DFT results

Formula & Symmetry & Case & Theory & Result \\
\hline
N$_4$TaZr$_4$ & I4/m & - & BEEF-vdW & volume 13.1 Å³/atom \\
Co$_3$CuTi$_8$ & C222 & - & r2SCAN & formation energy -0.14 eV/atom \\
InZr$_3$ & P6$_3$/mmc & - & PBEsol & density of states within about 0.2 eV of the Fermi level 0.972 states/eV per atom \\
CoGaRuTa & F-43m & -1% biaxial strain in the (111) plane & PBEsol & computed band gap 0.00 eV \\